Computed values

tetragonal Ag2BeGeSe4 in No. 82
functional: r2SCAN meta-GGA
atomic volume: 23 A^3/atom

orthorhombic O7Ru2Sr2 in No. 36
functional: HSE06 hybrid DFT
calculated band gap E_g: 1.9 eV

monoclinic Ga4GeHfTaZn in No. 3
functional: r2SCAN meta-GGA
magnetic moment per atom: 0.0 Bohr magnetons per atom

orthorhombic Y2S3 (yttrium sulfide) in No. 60
functional: r²SCAN+rVV10
density: 3.76 g/cm³
energy relative to the most stable decomposition products: 46 meV per atom
cohesive energy (E_coh): 5.96 eV/atom
experiment: Y2S3 (P21/m): cohesive energy 5.91 eV per atom (heats of formation); Y2S3 (monoclinic, P21/m): density 3.87 g/cm³ (theoretical density)